Computed values

compound, case, method, remark, result
amorphous InGaZnO4 with a low mass density of 5.24 g cm⁻³, "Zn atom (with a share of the trapped electrons; neighbours O at 2.01, 2.18 and 2.45 Å; nearest metal Ga at 2.50 Å; 1.44 Å from the defect) at an O vacancy (charge 0; the missing O was bonded to 2 Ga and 1 Zn; nearest metals Zn at 1.4 Å, Ga at 1.7 Å, Ga at 2.8 Å, Ga at 3.6 Å and In at 3.7 Å)", r²SCAN, such values missed their lab check; a learned potential made the glass, electric quadrupole interaction constant C_Q(⁶⁷Zn) -29.7 MHz; asymmetry η_Q of the quadrupole coupling tensor 0.82
perovskite BaTiO3 with 2 Nb substituting for Ti and 1 Ba vacancy per 8 formula units, "lowest arrangement found, stress-free, space group Cm, pseudocubic axes a ≤ b ≤ c", PBEsol on r²SCAN+rVV10 geometries, not checked against measurements, site-averaged aa component of the Ti Born effective charge tensor 6.32 e; average Z*_bb(Ti) 6.32 e; average dynamical effective charge of titanium in the c direction 6.27 e; site-averaged aa component of the O Born effective charge tensor -3.02 e; average Z*_bb(O) -3.02 e; average dynamical effective charge of oxygen in the c direction -3.04 e